Calculated properties

bare Ni(111) substrate, ordered monolayer of the thiol C10H5F17S (R-SH → RS* + ½ H2, R = 1H,1H,2H,2H-perfluorodecyl), Γ = 2.75 molecules nm⁻², 1/cell; r2SCAN+rVV10 on rev-vdW-DF2 geometries (remark: not checked against measurements; uncertain by about 0.2 μB); change in the ferromagnetic slab's spin moment on coating -0.3 μB per molecule